crystal; case; method; remark; ⁹¹Zr anisotropic hyperfine coupling constant b (A∥ = a + 2b) [MHz]
baddeleyite (zirconium(IV) oxide); Y-for-Zr substitution neighboring interstitial H, charge -1, spin 1/2, about C1 symmetry, nucleus: Zr with 7 O at 2.05 to 2.29 Å, 5.7 Å from the atom with the most spin; r2SCAN on HSE06 geometries; "hardly checked against measurements for such a metal; this charge is never the stable one; the orbital term is left out, and may be large; the isotropic part lacks core polarization; in a test radical the isotropic part was over 25% off the all-electron value"; 0.44